Task: estimate the DFT-HSE06 result for the (001) surface of EuNiSi2 (space group Cmcm) (6.0 Å film) (remark: not the ground state; doubtful: it includes the strain energy of another functional's geometry).
Answer: surface energy 1.29 J m⁻²

Q: What does DFT-r2SCAN give for MgZn2SSe2 (space group Cm, monoclinic)?
A: The calculated largest E_g near the Fermi energy is 2.390 eV and the calculated energy separation between the highest filled and lowest empty states is 2.390 eV.